| Compound | Symmetry | Theory | Nearest neighbours (Pd–Ga) [Å] | Nearest neighbours (Pd–Te) [Å] |
|---|---|---|---|---|
| Pd8Ga2Te | C2/m | r2SCAN meta-GGA | 2.46 | 2.66 |